Compound; Space group; Case; Method; Result
trigonal TaNbCN(11-20) slab; No. 156; 7.5 Å thick layer; r²SCAN; "mean distance to the nearest neighbour 2.095 Å; distance between the film's outermost nuclei 5.981 Å; shortest distance between two atoms 1.994 Å"
wulfenite (lead molybdenum oxide); No. 88; (001) facet, 12.3 Å thick layer; r2SCAN+rVV10; electron affinity 4.39 eV